oxygen vacancy near the a-Y2O3/a-SiO2 interface, at a depth of 3.0 Å in amorphous SiO2 from interface 1, 2-fold coordinated by Si; HSE06 (remark: one site in one model; a metastable level; this method missed its lab check; includes rebonding); vertical level above valence band of amorphous Y2O3 (charge +1 to 0): 2.61 eV; relaxation energy after the vertical transition (charge +1 to 0): 2.05 eV; mass-weighted displacement ΔQ between the charge states (+1/0): 5.1 amu^½ Å